Computed values

Within r2SCAN meta-GGA, Sc3MgN [Pm, no. 6] is found to have an elastic constant (C11) of 156 GPa, an elastic constant (C12) of 62.7 GPa, an elastic constant (C13) of 23.7 GPa, an elastic constant (C22) of 153 GPa, an elastic constant (C23) of 24.8 GPa and an elastic constant (C33) of 146 GPa.
Within r²SCAN+U, CuFe2(AsO4)2(OH)2 [P-1, no. 2] is found to have an elastic constant (C44) of 43.1 GPa, an elastic constant (C55) of 45.1 GPa, an elastic constant (C66) of 52.3 GPa, an elastic constant (C14) of -2.1 GPa, an elastic constant (C15) of -23.0 GPa and an elastic constant (C16) of 26.9 GPa.
NbV2O6 [P1, no. 1] was studied in r²SCAN+U, where its elastic constant (C45) equals 6.0 GPa, its elastic constant (C46) equals -2.8 GPa and its elastic constant (C56) equals 9.6 GPa.
Ti3WB4 [Pm] was studied in r2SCAN meta-GGA, where its elastic constant (C44) equals 259 GPa, its elastic constant (C55) equals 205 GPa, its elastic constant (C66) equals 216 GPa, its elastic constant (C15) equals 9.3 GPa, its elastic constant (C25) equals -2.8 GPa and its elastic constant (C35) equals 9.5 GPa.
Within r2SCAN meta-GGA, M-fergusonite SmNbO4 is found to have an elastic constant (C44) of 59.2 GPa, an elastic constant (C55) of 70.2 GPa, an elastic constant (C66) of 48.4 GPa, an elastic constant (C15) of 36.1 GPa, an elastic constant (C25) of 2.6 GPa and an elastic constant (C35) of -24.3 GPa.
Within r2SCAN meta-GGA, In4Sn3O12 [P-1] is found to have an elastic constant (C44) of 81.3 GPa, an elastic constant (C55) of 82.3 GPa, an elastic constant (C66) of 89.4 GPa, an elastic constant (C14) of -10.8 GPa, an elastic constant (C15) of 2.0 GPa and an elastic constant (C16) of 14.5 GPa.
Within r2SCAN meta-GGA, La3PdGe3 [Imm2] is found to have an elastic constant (C44) of 13.0 GPa, an elastic constant (C55) of 27.4 GPa and an elastic constant (C66) of 46.3 GPa.
Within r2SCAN meta-GGA, TeO2 [P-1, no. 2] is found to have an elastic constant (C24) of -7.3 GPa, an elastic constant (C25) of 7.5 GPa, an elastic constant (C26) of 4.7 GPa, an elastic constant (C34) of 3.4 GPa, an elastic constant (C35) of 15.0 GPa and an elastic constant (C36) of 8.1 GPa.
Within r2SCAN meta-GGA, Fe4SnSb12 [Im-3, no. 204] is found to have an elastic constant (C11) of 163 GPa, an elastic constant (C12) of 25.5 GPa and an elastic constant (C44) of 37.8 GPa.
Sc5ZrNi6 [Cmmm, no. 65] was studied in r2SCAN meta-GGA, where its elastic constant (C11) equals 188 GPa, its elastic constant (C12) equals 89.4 GPa, its elastic constant (C13) equals 85.3 GPa, its elastic constant (C22) equals 184 GPa, its elastic constant (C23) equals 86.2 GPa and its elastic constant (C33) equals 188 GPa.
C3H10ClN3S [P-1, no. 2] was studied in r²SCAN+rVV10, where its elastic constant (C44) equals 3.9 GPa, its elastic constant (C55) equals 9.2 GPa, its elastic constant (C66) equals 11.6 GPa, its elastic constant (C14) equals -1.3 GPa, its elastic constant (C15) equals 5.6 GPa and its elastic constant (C16) equals -0.3 GPa.
YNiRh [Imma, no. 74] was studied in r2SCAN meta-GGA, where its elastic constant (C11) equals 216 GPa, its elastic constant (C12) equals 98.3 GPa, its elastic constant (C13) equals 132 GPa, its elastic constant (C22) equals 235 GPa, its elastic constant (C23) equals 111 GPa and its elastic constant (C33) equals 196 GPa.
La2Zn3AlGe4 [P-4m2, no. 115] was studied in r2SCAN meta-GGA, where its elastic constant (C11) equals 93.4 GPa, its elastic constant (C12) equals 66.6 GPa, its elastic constant (C13) equals 58.6 GPa, its elastic constant (C33) equals 128 GPa, its elastic constant (C44) equals 43.4 GPa and its elastic constant (C66) equals 23.0 GPa.
C11H11CaNO7 [P-1, no. 2] was studied in r²SCAN+rVV10, where its elastic constant (C24) equals 0.8 GPa, its elastic constant (C25) equals 0.3 GPa, its elastic constant (C26) equals -0.1 GPa, its elastic constant (C34) equals 5.5 GPa, its elastic constant (C35) equals 4.1 GPa and its elastic constant (C36) equals 4.4 GPa.
PtF5 [C2/c, no. 15] was studied in r²SCAN+rVV10, where its elastic constant (C11) equals 40.2 GPa, its elastic constant (C12) equals 11.3 GPa, its elastic constant (C13) equals 25.0 GPa, its elastic constant (C22) equals 39.0 GPa, its elastic constant (C23) equals 14.5 GPa and its elastic constant (C33) equals 121 GPa.
Zr2CoPt3Si4 [P-4m2, no. 115] was studied in r2SCAN meta-GGA, where its elastic constant (C11) equals 268 GPa, its elastic constant (C12) equals 124 GPa, its elastic constant (C13) equals 134 GPa, its elastic constant (C33) equals 348 GPa, its elastic constant (C44) equals 94.4 GPa and its elastic constant (C66) equals 108 GPa.
Within r2SCAN meta-GGA, Ag2As2O7 [C2/m, no. 12] is found to have an elastic constant (C46) of 14.9 GPa.
Nb2Co2InSb [I-42d] was studied in r2SCAN meta-GGA, where its elastic constant (C11) equals 313 GPa, its elastic constant (C12) equals 93.4 GPa, its elastic constant (C13) equals 94.5 GPa, its elastic constant (C33) equals 312 GPa, its elastic constant (C44) equals 68.5 GPa and its elastic constant (C66) equals 69.0 GPa.
Sr2IrO4 [I4/mmm, no. 139] was studied in r2SCAN meta-GGA, where its elastic constant (C11) equals 276 GPa, its elastic constant (C12) equals 126 GPa, its elastic constant (C13) equals 69.7 GPa, its elastic constant (C33) equals 264 GPa, its elastic constant (C44) equals 61.2 GPa and its elastic constant (C66) equals 47.9 GPa.
Within r2SCAN meta-GGA, Mg2Ni3Cu [R-3m] is found to have an elastic constant (C11) of 217 GPa, an elastic constant (C12) of 92.6 GPa, an elastic constant (C13) of 80.6 GPa, an elastic constant (C33) of 222 GPa, an elastic constant (C44) of 59.3 GPa and an elastic constant (C14) of 12.6 GPa.
Within r2SCAN meta-GGA, Ag2MgSiSe3S [Cm, no. 8] is found to have an elastic constant (C46) of -0.2 GPa.
Li3TaO4 [P2/c, no. 13] was studied in r2SCAN meta-GGA, where its elastic constant (C11) equals 199 GPa, its elastic constant (C12) equals 20.4 GPa, its elastic constant (C13) equals 77.9 GPa, its elastic constant (C22) equals 200 GPa, its elastic constant (C23) equals 77.5 GPa and its elastic constant (C33) equals 160 GPa.
C6H12Cl2MnN4O2 [P21/c] was studied in r²SCAN+rVV10, where its elastic constant (C11) equals 36.8 GPa, its elastic constant (C12) equals 15.8 GPa, its elastic constant (C13) equals 10.7 GPa, its elastic constant (C22) equals 27.3 GPa, its elastic constant (C23) equals 14.1 GPa and its elastic constant (C33) equals 17.0 GPa.
Within r2SCAN meta-GGA, TiZnAl [Imma, no. 74] is found to have an elastic constant (C44) of 84.2 GPa, an elastic constant (C55) of 85.3 GPa and an elastic constant (C66) of 97.0 GPa.